r2SCAN predicts that FePd14Zn in Amm2 has a nearest neighbours (Fe–Pd) of 2.64 Å, a nearest neighbours (Pd–Zn) of 2.64 Å and a nearest neighbours (Pd–Pd) of 2.70 Å.
r2SCAN gives YPt3Ga4 in P4/mmm a nearest neighbours (Pt–Ga) of 2.54 Å and a nearest neighbours (Y–Pt) of 3.17 Å.
r2SCAN+rVV10 predicts that Tl4Pu3ZrS8 in R-3m has a nearest neighbours (Zr–S) of 2.61 Å, a nearest neighbours (Pu–S) of 2.78 Å and a nearest neighbours (Tl–S) of 3.17 Å.
r2SCAN gives SrZnF4 in P21/c a nearest neighbours (Zn–F) of 1.91 Å and a nearest neighbours (Sr–F) of 2.35 Å.
r2SCAN predicts that HfMn2SiC in Cmcm has a nearest neighbours (Mn–C) of 1.82 Å, a nearest neighbours (Mn–Si) of 2.31 Å and a nearest neighbours (Hf–C) of 2.45 Å.
r2SCAN predicts that Ba2Sr3In4 in P-3m1 has a nearest neighbours (In–In) of 2.95 Å, a nearest neighbours (Sr–In) of 3.41 Å and a nearest neighbours (Ba–In) of 3.48 Å.
r2SCAN predicts that Au2InGaO6 in C2/c has a nearest neighbours (Ga–O) of 1.95 Å, a nearest neighbours (Au–O) of 1.98 Å and a nearest neighbours (In–O) of 2.15 Å.
r2SCAN gives AgZrF5 in Immm a nearest neighbours (Zr–F) of 1.98 Å and a nearest neighbours (Ag–F) of 2.33 Å.
r2SCAN+U gives inverse spinel MgFe2O4 in P4122 a nearest neighbours (Fe–O) of 1.89 Å and a nearest neighbours (Mg–O) of 2.06 Å.
r2SCAN predicts that Y2Ir2Al in C2/c has a nearest neighbours (Ir–Al) of 2.53 Å and a nearest neighbours (Y–Ir) of 2.91 Å.
r2SCAN+rVV10 gives PdHBr4 in C2/c a nearest neighbours (H–Br) of 1.70 Å and a nearest neighbours (Pd–Br) of 2.48 Å.
r2SCAN+rVV10 gives Tl2BiAuCl6 in P1 a nearest neighbours (Au–Cl) of 2.30 Å, a nearest neighbours (Bi–Cl) of 2.58 Å and a nearest neighbours (Tl–Cl) of 3.09 Å.
r2SCAN gives Nb2Ni3Cu in P63/mmc a nearest neighbours (Ni–Ni) of 2.37 Å, a nearest neighbours (Ni–Cu) of 2.40 Å and a nearest neighbours (Nb–Ni) of 2.77 Å.
r2SCAN gives MgRhIn in P42/mmc a nearest neighbours (Mg–Rh) of 2.70 Å and a nearest neighbours (Rh–In) of 2.70 Å.
r2SCAN predicts that AcCuSbH in P3m1 has a nearest neighbours (Cu–H) of 1.67 Å, a nearest neighbours (Ac–H) of 2.60 Å and a nearest neighbours (Cu–Sb) of 2.63 Å.
r2SCAN predicts that CoNi in C2 has a nearest neighbours (Co–Co) of 2.45 Å and a nearest neighbours (Ni–Ni) of 2.45 Å.